{"formula": "MgAl2O4 spinel", "sg": "Fd-3m", "case": "Bi substituting for Mg, 1 in 8", "xc": "optB88-vdW", "net spin magnetic moment per cell [μB]": 0.999, "highest spin magnetic moment among all atomic sites [μB]": 0.296}
{"formula": "cubic LiRh4GaO8", "sg": "F-43m, no. 216", "case": "neutral Ga-on-Rh antisite defect, supercell size: 56 atoms", "xc": "TASK", "calculated widest band gap in the vicinity of the Fermi level [eV]": 1.408, "calculated energy gap between occupied and unoccupied states [eV]": 1.408}
{"formula": "Ca3Cd4", "sg": "Immm", "xc": "DFT (r2SCAN)", "theoretical density [g/cm3]": 4.819, "mean NN distance [Å]": 3.048, "a [Å]": 3.805, "unit-cell edge length b [Å]": 4.963, "c-axis length [Å]": 20.80, "average distance between Cd and its 2 nearest neighbours [Å]": 2.891}
{"formula": "YFe2O4", "sg": "C2/m", "case": "neutral Y vacancy, 28-atom cell, from the pure elements", "xc": "hybrid DFT (HSE06)", "remark": "doubtful: it includes the strain energy of another functional's geometry", "E_form [eV]": 7.9}